Simulation summary

We ran LAK on PtPd3Si2Ge2 (Cmc21) (remark: doubtful: it includes the strain energy of another functional's geometry) and found that its energy of mixing from PtPd3Si4 and PtPd3Ge4 in the Cmc21 structure is 13.43 meV/atom.